Calculated properties

| formula | symmetry | theory | result |
|---|---|---|---|
| AsBi₂Sr₅ | Pnma | r2SCAN+rVV10 | average volume of strontium atoms by Bader partitioning 23.0 Å³; average volume of bismuth atoms by Bader partitioning 58.8 Å³; average volume of arsenic atoms by Bader partitioning 47.7 Å³ |
| AuCu₄Gd | F4̄3m | r2SCAN meta-GGA | average volume of gadolinium atoms by Bader partitioning 15.5 Å³; average volume of copper atoms by Bader partitioning 13.0 Å³; average volume of gold atoms by Bader partitioning 21.6 Å³ |
| N₃TaZr | Pnma | r2SCAN meta-GGA | average volume of zirconium atoms by Bader partitioning 10.1 Å³; average volume of tantalum atoms by Bader partitioning 9.6 Å³; average volume of nitrogen atoms by Bader partitioning 11.3 Å³ |
| Ba₃Ga₃In₂ | P6₃/mmc | r2SCAN meta-GGA | average volume of barium atoms by Bader partitioning 30.9 Å³; average volume of indium atoms by Bader partitioning 37.4 Å³; average volume of gallium atoms by Bader partitioning 25.7 Å³ |
| AgLaSi₂ | Cmcm | r2SCAN meta-GGA | average volume of lanthanum atoms by Bader partitioning 22.1 Å³; average volume of silver atoms by Bader partitioning 19.3 Å³; average volume of silicon atoms by Bader partitioning 20.2 Å³ |
| Cu₃Ge₄IrY₂ | P4̄m2 | r2SCAN meta-GGA | average volume of yttrium atoms by Bader partitioning 15.6 Å³; average volume of iridium atoms by Bader partitioning 22.4 Å³; average volume of copper atoms by Bader partitioning 14.5 Å³; average volume of germanium atoms by Bader partitioning 18.2 Å³ |
| HgIn₄Zr₅ | P4/mmm | r2SCAN meta-GGA | average volume of zirconium atoms by Bader partitioning 18.1 Å³; average volume of mercury atoms by Bader partitioning 25.6 Å³; average volume of indium atoms by Bader partitioning 25.4 Å³ |
| C₂₁H₄₀N₈O₁₁ | P1 | r2SCAN+rVV10 | average volume of carbon atoms by Bader partitioning 6.9 Å³; average volume of hydrogen atoms by Bader partitioning 4.8 Å³; average volume of oxygen atoms by Bader partitioning 17.9 Å³; average volume of nitrogen atoms by Bader partitioning 14.3 Å³ |
| Fe₄Ge₆Sr | I4̄2m | r2SCAN meta-GGA | average volume of strontium atoms by Bader partitioning 16.6 Å³; average volume of iron atoms by Bader partitioning 12.3 Å³; average volume of germanium atoms by Bader partitioning 19.0 Å³ |
| Ba₃Ga₄Zn₄ | Immm | r2SCAN meta-GGA | average volume of barium atoms by Bader partitioning 28.2 Å³; average volume of zinc atoms by Bader partitioning 22.4 Å³; average volume of gallium atoms by Bader partitioning 26.5 Å³ |
| Y3ScCu2 | Pmc21 | r2SCAN meta-GGA | average volume of yttrium atoms by Bader partitioning 21.1 Å³; average volume of scandium atoms by Bader partitioning 17.5 Å³; average volume of copper atoms by Bader partitioning 32.4 Å³ |
| AgP₂Y | P4/nmm | r2SCAN meta-GGA | average volume of yttrium atoms by Bader partitioning 14.5 Å³; average volume of silver atoms by Bader partitioning 16.5 Å³; average volume of phosphorus atoms by Bader partitioning 22.1 Å³ |
| CaFe₂Ge₃ | Cmcm | r2SCAN meta-GGA | average volume of calcium atoms by Bader partitioning 14.1 Å³; average volume of iron atoms by Bader partitioning 13.2 Å³; average volume of germanium atoms by Bader partitioning 20.1 Å³ |
| Au₃Ba₂PdSn₄ | P4̄m2 | r2SCAN meta-GGA | average volume of barium atoms by Bader partitioning 26.9 Å³; average volume of palladium atoms by Bader partitioning 23.7 Å³; average volume of gold atoms by Bader partitioning 28.1 Å³; average volume of tin atoms by Bader partitioning 24.3 Å³ |
| Mn₂TiW | Fm3̄m | r2SCAN meta-GGA | average volume of titanium atoms by Bader partitioning 9.0 Å³; average volume of tungsten atoms by Bader partitioning 17.2 Å³; average volume of manganese atoms by Bader partitioning 12.9 Å³ |
| Au₂Ba₃Pt₇ | R3̄m | r2SCAN meta-GGA | average volume of barium atoms by Bader partitioning 22.2 Å³; average volume of platinum atoms by Bader partitioning 20.7 Å³; average volume of gold atoms by Bader partitioning 19.3 Å³ |
| Br₁₀K₄ORu₂ | I4/mmm | r2SCAN+rVV10 | average volume of potassium atoms by Bader partitioning 21.3 Å³; average volume of ruthenium atoms by Bader partitioning 13.5 Å³; average volume of oxygen atoms by Bader partitioning 12.3 Å³; average volume of bromine atoms by Bader partitioning 35.1 Å³ |
| AsGe₂Te₆ | C2/c | r2SCAN+rVV10 | average volume of germanium atoms by Bader partitioning 18.6 Å³; average volume of arsenic atoms by Bader partitioning 21.0 Å³; average volume of tellurium atoms by Bader partitioning 32.9 Å³ |
| CoNpS₃Tl | Cmcm | r2SCAN meta-GGA | average volume of thallium atoms by Bader partitioning 30.1 Å³; average volume of cobalt atoms by Bader partitioning 13.0 Å³; average volume of neptunium atoms by Bader partitioning 19.0 Å³; average volume of sulfur atoms by Bader partitioning 27.3 Å³ |
| Li₄O₅Se | C2/c | r2SCAN meta-GGA | average volume of lithium atoms by Bader partitioning 2.9 Å³; average volume of selenium atoms by Bader partitioning 7.4 Å³; average volume of oxygen atoms by Bader partitioning 15.4 Å³ |
| AuHgO₂ | P1̄ | r2SCAN meta-GGA | average volume of mercury atoms by Bader partitioning 18.3 Å³; average volume of gold atoms by Bader partitioning 19.7 Å³; average volume of oxygen atoms by Bader partitioning 11.2 Å³ |
| EuKPd₄ | F4̄3m | r2SCAN meta-GGA | average volume of potassium atoms by Bader partitioning 16.1 Å³; average volume of europium atoms by Bader partitioning 19.4 Å³; average volume of palladium atoms by Bader partitioning 20.5 Å³ |
| Sc3Nb2C4 | C2/m | r2SCAN meta-GGA | average volume of scandium atoms by Bader partitioning 9.7 Å³; average volume of niobium atoms by Bader partitioning 16.4 Å³; average volume of carbon atoms by Bader partitioning 15.1 Å³ |
| AlPt₃Zn₂ | Cmmm | r2SCAN meta-GGA | average volume of platinum atoms by Bader partitioning 19.9 Å³; average volume of zinc atoms by Bader partitioning 10.4 Å³; average volume of aluminum atoms by Bader partitioning 4.7 Å³ |
| AlGeMo₆ | Pm3̄ | r2SCAN meta-GGA | average volume of molybdenum atoms by Bader partitioning 16.2 Å³; average volume of aluminum atoms by Bader partitioning 8.2 Å³; average volume of germanium atoms by Bader partitioning 15.5 Å³ |
| BaNp2N4 | Fd-3m | r2SCAN meta-GGA | average volume of barium atoms by Bader partitioning 27.7 Å³; average volume of neptunium atoms by Bader partitioning 17.1 Å³; average volume of nitrogen atoms by Bader partitioning 15.8 Å³ |
| La₂PtRh | P2₁/m | r2SCAN meta-GGA | average volume of lanthanum atoms by Bader partitioning 21.9 Å³; average volume of rhodium atoms by Bader partitioning 25.8 Å³; average volume of platinum atoms by Bader partitioning 28.3 Å³ |
| KNaNdO₅Ta | P4/nmm | r2SCAN meta-GGA | average volume of potassium atoms by Bader partitioning 20.1 Å³; average volume of sodium atoms by Bader partitioning 8.1 Å³; average volume of neodymium atoms by Bader partitioning 16.1 Å³; average volume of tantalum atoms by Bader partitioning 10.5 Å³; average volume of oxygen atoms by Bader partitioning 16.2 Å³ |
| CaNpS₃ | Pnma | r2SCAN meta-GGA | average volume of calcium atoms by Bader partitioning 13.6 Å³; average volume of neptunium atoms by Bader partitioning 18.8 Å³; average volume of sulfur atoms by Bader partitioning 27.3 Å³ |
| Bi₂MoO₆ | Pbca | r2SCAN meta-GGA | average volume of bismuth atoms by Bader partitioning 18.0 Å³; average volume of molybdenum atoms by Bader partitioning 8.5 Å³; average volume of oxygen atoms by Bader partitioning 12.7 Å³ |
| Ga₁₂La₂Pt₇ | P6̄ | r2SCAN meta-GGA | average volume of lanthanum atoms by Bader partitioning 21.2 Å³; average volume of platinum atoms by Bader partitioning 22.9 Å³; average volume of gallium atoms by Bader partitioning 13.6 Å³ |
| PbSe₄SnSr₂ | P2/m | r2SCAN+rVV10 | average volume of strontium atoms by Bader partitioning 19.4 Å³; average volume of lead atoms by Bader partitioning 25.7 Å³; average volume of tin atoms by Bader partitioning 24.7 Å³; average volume of selenium atoms by Bader partitioning 36.6 Å³ |